Simulation summary

Formula	Space group	Method	Conduction-band effective mass 2° off the bc-plane normal [m0]	me*[010] [m0]	Effective mass mn* for electrons 2° away from the c axis [m0]
monoclinic RbLiCrCl6	C2	r2SCAN+U+rVV10	0.93	5.6	32